First-principles data

When the intermediate in the aqueous cleavage of the Zn-S bond of Zn(OH)(H2O)2-SH (a cluster model of ZnS) by HF (3 further explicit waters, etchant at 1 mol/L, a path on which the metal first binds the new group; at this point: with the bond whole and a new group other than water on the metal) is calculated with ωB97M-V/SMD//B3LYP-D4, the Zn-S Wiberg bond order (bond to the leaving group) is 0.40, the intrinsic atomic orbital charge on the central Zn is 1.48 e, the intrinsic atomic orbital charge on the leaving S is -0.82 e and the Zn-F Wiberg bond order (new bond) is 0.13.